- monoclinic zirconia, germanium–scandium defect pair (Ge_Zr–Sc_Zr), charge 0, spin 1/2, about C1 symmetry, nucleus: Zr with 7 O at 2.04 to 2.32 Å, 3.68 Å from the atom with the most spin: PBEsol on HSE06 geometries (remark: a lower, rearranged state exists; the isotropic part is numerically unsure by about 3 MHz; the isotropic part lacks core polarization) ⁹¹Zr Fermi contact term A_iso 3.60 MHz